Calculated properties

Calculations on silicon (space group No. 12) (+2.4% biaxial strain in the (010) plane) with DFT (PBEsol) (remark: without LO-TO splitting) yield a top optical phonon of 508 cm-1. In experiments on unstrained Si (diamond, Fd-3m), the highest zone-centre phonon is 520.2 cm⁻¹ (single crystal, 298 K, Raman scattering).